First-principles data

r2SCAN meta-GGA run on B-niobium pentoxide (space group C2/c), Ga_Nb finished: displacement of the Ga atom from the lattice site (charge 0) = 0.18 Å